First-principles data

[DFT (r2SCAN)] Si2N2O (Cmc21), C on N's site next to a vacancy of O, charge +1 (remark: such values missed their lab check): nitrogen 1s initial-state core-level shift (CLS) in binding energy with respect to the pristine crystal, for the one atom with the lower value among 2 inequivalent types 2.5 Å from the center of the defect = 0.93 eV, initial-state chemical shift of the nitrogen 1s binding energy, referenced to the perfect lattice, for the atom with the higher value of 2 distinct kinds lying 2.5 Å from the centre of the defect = 0.99 eV, initial-state shift in N 1s core-electron binding energy (ΔCEBE) from its perfect-crystal value, for a single atom 3.0 Å from the defect center = 0.32 eV, initial-state shift in N 1s core-electron binding energy (ΔCEBE) from its perfect-crystal value, for a single atom 3.2 Å from the defect center = 0.28 eV, initial-state shift in N 1s core-electron binding energy (ΔCEBE) from its perfect-crystal value, for a single atom 3.3 Å from the defect center = 0.21 eV, initial-state shift in N 1s core-electron binding energy (ΔCEBE) from its perfect-crystal value, for a single atom 3.5 Å from the defect center = 0.18 eV
[PBE0-D3(BJ)//ωB97X-D3(BJ)] gas-phase dissociation SiCl2(NMe2) → SiCl2 + NMe2 (remark: not checked against measurements): D_0 = 2.32 eV
[DFT (r2SCAN)] amorphous Ga2O3, O atom (bonded to 3 Ga; 3.83 Å from the defect) at interstitial H (charge -1; as a hydroxyl; nearest metals Ga at 2.5 Å, Ga at 2.6 Å, Ga at 2.6 Å, Ga at 2.7 Å and Ga at 3.0 Å) (remark: such values missed their lab check; a learned potential made the glass; metals trap two of the electrons, and in HSE06 such forms are almost never as stable as charge +1): ¹⁷O quadrupole coupling constant (C_Q) = 5.48 MHz, EFG tensor asymmetry = 0.08
[ωB97X-D3(BJ)] gaseous Rh(MeCp)(CO), name: carbonyl(methylcyclopentadienyl)rhodium (remark: a ground state's spin is unsure): Hirshfeld charge q(Rh) = 0.21 e, Hirshfeld partial charge of the methylcyclopentadienyl (MeCp) ligand = -0.08 e, Hirshfeld charge on the CO ligand = -0.13 e
[LAK] MnP-type iridium monosilicide (remark: not checked against measurements; the lattice has imaginary phonons at 295 K in one or more functionals): Sharvin conductance per unit area through the (111) plane = 0.567 ×10¹⁵ S/m², direction-averaged specific Sharvin conductance = 0.433 ×10¹⁵ S/m²
[optB88-vdW//rev-vdW-DF2] I transfer to the surface, SiI3OC(CH3)(CHC(CH3)(O))* → SiI2OC(CH3)(CHC(CH3)(O))* + I*, on Si-terminated CoSi2(111) (remark: not checked against measurements; a lower, chelated state may have been missed): surface reaction energy ΔE, each adsorbate in its own cell = -1.41 eV
[ωB97M-V without VV10//ωB97X-D3(BJ)] gaseous Ru(PH3), name: (phosphine)ruthenium (remark: a species has a lower, rearranged form): μ = 0.65 D
[transition-state theory on HSE06-D3(BJ)//r2SCAN+rVV10] amorphous HfO2 with 6.7 OH/nm², reaction Hf(NMe2)4 → HfC8H24N4(H)* (in which the surface's O-H bond parts, with what it took from the surface in brackets; Hf(NMe2)4 = tetrakis(dimethylamido)hafnium) at a full inhibitor layer of trimethoxy(phenyl)silane (bound by SiPh(OMe)3 + H* → SiC8H11O2* + CH4O; 2.5 per nm²), less one molecule per cell,, 10 Pa gas pressure, 1.19 nm² cell (remark: not checked against measurements; a product has no bond to the surface, and might desorb; one patch of a glass that a learned potential made; the product can fall back, so it assumes a further step that takes 1 s; the reference layer relaxed to a lower form; with estimated vibrations): log10(net TOF / s⁻¹) at 150 °C, without competing reactions = -17.4, log10(net TOF / s⁻¹) at 250 °C, without competing reactions = -18.0, log10(net TOF / s⁻¹) at 350 °C, without competing reactions = -18.5
[LAK on r2SCAN geometries] amorphous Ga-Zn oxide (Ga:Zn = 1:1), Zn atom (neighbours O at 1.94, 2.00, 2.02 and 2.03 Å; nearest metal Zn at 2.78 Å; 4.99 Å from the defect) at an O vacancy holding one H (charge 0; as H on metal; the missing O was bonded to 1 Ga and 3 Zn; nearest metals Ga at 1.9 Å, Zn at 2.4 Å, Zn at 2.6 Å, Ga at 2.8 Å and Zn at 2.9 Å) (remark: not checked against measurements; a learned potential made the glass; the isotropic part lacks core polarization; this form is never the stable one in HSE06): isotropic value of the ⁶⁷Zn hyperfine A tensor = -11.6 MHz, principal value of A(⁶⁷Zn) with the smallest magnitude = -7.7 MHz, principal ⁶⁷Zn hyperfine coupling constant of intermediate magnitude = -12.3 MHz, ⁶⁷Zn hyperfine tensor eigenvalue of greatest magnitude = -15.0 MHz
[rev-vdW-DF2] C2H2 adsorbed on the Ir (211) facet: nearest surface Ir distance from adsorbate C = 2.09 Å, d(C–H) in the adsorbate = 1.10 Å, internal C-C bond length of the adsorbate = 1.45 Å
[harmonic transition-state theory on rev-vdW-DF2] the reaction Ni(dmap)* → Ni(CH3N(CH3)CH2C(CH3)O)* + H* on Ni(111), dmap: 1-dimethylamino-2-propoxide (remark: this method missed its lab check on barriers): log10(kf/s⁻¹) at 200 °C = 5.8, log10(kf/s⁻¹) at 300 °C = 7.2, log10(kf/s⁻¹) at 400 °C = 8.2, log10(k_rev/s⁻¹) at 300 °C, per site at unit coverages = 5.8
[r2SCAN with semicore states] non-crystalline In-Ga oxide of metal composition In:Ga = 1:1, O atom (bonded to 3 In at 2.02 to 2.16 Å), sample 1, generated by quenching, no defect introduced (remark: such values missed their lab check; a learned potential made the glass): ¹⁷O quadrupole coupling constant (C_Q) = 6.21 MHz
[optB88-vdW//rev-vdW-DF2] ring scission on Ru(10-15) (*cyclo[SiSiSi] → *SiSiSi) (remark: not checked against measurements; an adsorbate's atoms are at most weakly bonded to each other): surface reaction energy ΔE, each adsorbate in its own cell = -0.87 eV
[DFT (r2SCAN)] amorphous phase of In-Ga-Zn-O with 5:1:6 cation stoichiometry, H atom (of a hydroxyl; nearest O at 0.973 and 2.27 Å; its O has Zn at 2.10 Å (which has 4 O), In at 2.25 Å (6 O), In at 2.32 Å (6 O)) at interstitial H (charge +1; as a hydroxyl; nearest metals Zn at 2.3 Å, Zn at 2.5 Å, In at 2.5 Å, In at 2.7 Å and In at 2.9 Å) (remark: such values missed their lab check, which had only other elements; a learned potential made the glass): ²H quadrupole coupling constant C_Q = 0.277 MHz, EFG tensor asymmetry = 0.04
[ωB97M-V//ωB97X-D3(BJ)] splitting of a free GaCl2(OH2) molecule into neutral GaCl(OH2) and Cl fragments (remark: not checked against measurements): D_0 = 2.27 eV
[HSE06-D3(BJ) on r2SCAN+rVV10 geometries] one Ar atom on free-standing pristine monolayer InSe, in its well within the opening: calculated band gap at Γ for a periodic sheet of 64 atoms = 2.34 eV
[B2GP-PLYP-D3(BJ)//ωB97X-D3(BJ)] gas-phase dissociative ionization e⁻ + Si(tBu)F3 → Si(tBu)F2⁺ + F + 2 e⁻ (remark: not checked against measurements): thermodynamic threshold energy at 0 K = 14.22 eV
[r2SCAN+rVV10] clean GaAs(001)-c(4×4)β, reaction Si2H6(g) → SiH3* + SiH3* (dissociative adsorption) at the two atoms of one dimer (bare As and bare As), the dimer is the middle one of its block, 1.28 nm² cell (remark: this method missed its lab check on barriers): Ea from the adsorbed state = 1.79 eV, apparent activation energy (TS relative to the separated reactants) = 1.46 eV, overall energy barrier (largest rise from any state to a later one) = 1.79 eV
[DD-RSH-CAM] zinc-blende aluminum arsenide (F-43m), oxygen in an interstitial position (O_i) (remark: a lower state may be missing; this method missed its lab check): trap level Et − Ev (0/2-) = 1.22 eV, trap depth Ec − Et (0/2-) = 1.02 eV
[LC-ωPBE-D3(BJ)/SMD//B3LYP-D4 with no outer waters] aqueous conversion of [Ag(NH2OH)(H2O)3]⁺ (roughly seesaw, singlet, ligand bound by 1 amine N, protonated at O on N) to [Ag(NH2OH)(H2O)]⁺ (linear, singlet, ligand bound by 1 amine N, protonated at O on N), balanced by liquid water; ligand, in any protonation state: hydroxylamine (remark: not checked against measurements): ΔG° at 25 °C = -9.5 kJ/mol
[B2GP-PLYP-D3(BJ)//ωB97X-D3(BJ)] gas-phase ion-pair formation e⁻ + AlMe2Br → AlMe2⁺ + Br⁻ + e⁻ (remark: not checked against measurements): thermodynamic threshold energy at 0 K = 7.41 eV
[optB88-vdW//r2SCAN+rVV10] bare (110) face of molybdenum, reaction SiH3(NiPr2) → SiH2(NiPr2)* + H* (SiH3(NiPr2) = (diisopropylamino)silane) at a full inhibitor layer of aniline (bound by aniline → C6H6N* + ½ H2; 2.6 per nm²), 1.54 nm² supercell (remark: not checked against measurements; a product has no bond to the surface, and might desorb; other bonds change too): energy of the adsorbed products relative to the separated reactants = -1.21 eV
[r2SCAN-D4/SMD//B3LYP-D4] Ga–N bond breaking mediated by two HF in the GaN model compound Ga(OH)2(H2O)-NHGa(OH)2(H2O) in water, 3 more waters included explicitly, 1 mol dm⁻³ etchant with its components already associated, metal first takes up the new ligand (remark: this method missed its lab check; includes the metal's uptake of water; the metal may hold too few waters; forms with a further bridge, which can be much lower, were left out): relative Gibbs energy of the pre-reactive complex (25 °C, separated reactants as zero) = -34.7 kJ/mol, relative Gibbs energy of TS1 (Ga-F bond forming and H transfer, 25 °C, separated reactants taken as zero) = -21.3 kJ/mol, ΔG of the first intermediate (bond unbroken, new non-aqua ligand on the metal) vs. separated reactants at 25 °C = -42.5 kJ/mol, Gibbs free energy change ΔG on going from the separated reactants to the second TS (Ga–F bond formation) at 25 °C = -16.2 kJ/mol, ΔG of the second intermediate vs. separated reactants (bond intact, new ligand other than H2O on the metal, 25 °C) = -68.2 kJ/mol, Gibbs free energy change from the separated reactants to the product complex at 25 °C = -79.5 kJ/mol
[DFT (r2SCAN)] TiC (Fm-3m), (311) surface, 15.7 Å slab, cut between atomic planes 0.65 Å apart, with C outermost on one side and Ti on the other, reconstructed in a cell of 5.30 × 6.12 Å at 107°, on the side cut with Ti outermost, for the C atom 0.44 Å below the outermost atom (remark: may depend on the slab's thickness; r2SCAN probably overstates the clean faces' magnetism): q_Bader = -1.83 e, nearest C–Ti separation = 2.03 Å, site-resolved magnetic moment = 0.04 Bohr magnetons
[harmonic transition-state theory on optB88-vdW//rev-vdW-DF2] reaction Sc(acac)* → Sc(CH3C(O)CHC(CH2)O)* + H* on Al/Sc-terminated Al3Sc(111), acac: acetylacetonate (remark: the same calculation in rev-vdW-DF2 missed its lab check on barriers): log10(kf/s⁻¹) at 200 °C = 5.6, log10(kf/s⁻¹) at 300 °C = 6.8, log10(kf/s⁻¹) at 400 °C = 7.6, log10(k_rev/s⁻¹) at 300 °C, per site at unit coverages = 5.5
[HISS] zinc-blende InP (F-43m), vacancy of In, net spin 1 μB at charge -2 and 0 μB at charge -3 (remark: such values missed their lab check): Franck–Condon shift dFC in charge state -2, from the geometry of charge state -3 = 0.40 eV, electron–phonon coupling strength (Huang–Rhys factor) in charge state -2, from the geometry of charge state -3 = 29, effective harmonic phonon energy of the q = -2 potential energy curve in the -2/-3 configuration coordinate diagram = 13 meV, Franck–Condon shift dFC in charge state -3, from the geometry of charge state -2 = 0.49 eV, electron–phonon coupling strength (Huang–Rhys factor) in charge state -3, from the geometry of charge state -2 = 35, effective harmonic phonon energy of the q = -3 potential energy curve in the -2/-3 configuration coordinate diagram = 13 meV
[rev-vdW-DF2//r2SCAN+rVV10] amorphous TiO2 with 4.1 OH per nm², reaction Ru(EtCp)2 → Ru(EtCp)* + EtCp* (Ru(EtCp)2 = bis(ethylcyclopentadienyl)ruthenium), 1.46 nm² cell (remark: r2SCAN+rVV10 missed its lab check on barriers; a higher saddle may lie on the way; one patch of a glass that a learned potential made; the saddle covers only part of the step; the saddle may be that of another motion): activation barrier relative to the adsorbed state = 3.10 eV, apparent barrier (transition state vs. separated reactants) = 2.01 eV
[DFT (PBEsol)] HfSb (Cmcm), crystal structure from r²SCAN, cell edges a, b, c in order of increasing length: Sharvin conductance per unit area through the (001) plane = 0.279 ×10¹⁵ S/m², Sharvin conductance per unit area through the (100) plane = 0.279 ×10¹⁵ S/m², Sharvin conductance per unit area through the (010) plane = 0.255 ×10¹⁵ S/m², Sharvin conductance per unit area through the (110) plane = 0.273 ×10¹⁵ S/m², Sharvin conductance per unit area through the (101) plane = 0.277 ×10¹⁵ S/m², Sharvin conductance per unit area through the (011) plane = 0.271 ×10¹⁵ S/m²
[PBE0-D3(BJ)//ωB97X-D3(BJ)] gas-phase dissociation Hguan → CH3CHNHC(N(CH3)2)NCH(CH3)2 + CH3, parent molecule: N,N'-diisopropyl-N'',N''-dimethylguanidine (remark: not checked against measurements): D_0 = 3.33 eV
[harmonic transition-state theory on rev-vdW-DF2] reaction AlCpCl* → AlCl* + (Cp)* on Al-terminated Al3Ti(110) (remark: this method missed its lab check on barriers): log10(kf/s⁻¹) at 200 °C = 6.7, log10(kf/s⁻¹) at 300 °C = 7.8, log10(kf/s⁻¹) at 400 °C = 8.6, log10(k_rev/s⁻¹) at 300 °C, per site at unit coverages = 10.5
[r2SCAN+rVV10] MgCp2 adsorbed on bare cubic TaN(100), distorted, coverage 0.65 per nm², intact (remark: this method missed its lab check; partly dissociated, with a bond stretched by over 18%; the thin slab distorts; the surface is metastable, as it has a lower form): adsorption energy (negative if bound) = -1.59 eV
[harmonic transition-state theory on rev-vdW-DF2] the reaction Me-amd* → CH3NC(CH3)NCH2* + H* on Ru/Si-terminated CsCl-type RuSi(110), Me-amd: N,N'-dimethylacetamidinate (remark: this method missed its lab check on barriers): log10(kf/s⁻¹) at 200 °C = 3.1, log10(kf/s⁻¹) at 300 °C = 4.9, log10(kf/s⁻¹) at 400 °C = 6.1, log10(k_rev/s⁻¹) at 300 °C, per site at unit coverages = 7.2